Simulation summary

Within r2SCAN, Hf2Rh3Zn in P-3m1, No. 164 is found to have a states at the Fermi level of 0.66 per eV per atom.